Simulation summary

We ran PBEsol on Ge$_{3}$Ni$_{6}$SiW$_{2}$ (space group I4mm, No. 107) (with the lattice vectors of W$_{2}$Ru$_{6}$SiGe$_{3}$) and found that its computed E$_{g}$ is 0.00 eV.